amorphous Nb2O5, reaction Nb-O + H2 → Nb-H + H-O of one molecule with one Nb-O bond, at one 1.88 Å bond picked for a low transition state and for a low product, with the attacked Nb bonded to 5 O, and the leaving O to 2 Nb at an angle of 99° to the bond, in the product by r²SCAN+rVV10 (remark: a learned potential made the glass; other bonds change too; reducing the cations instead may be far more favourable; the attacked bond doesn't fully break) → Bader charge of the attacked Nb 2.68 e, Bader charge of the leaving O -1.28 e, Bader charge of the molecule's attacking H -0.43 e, Bader charge of the transferred H 0.69 e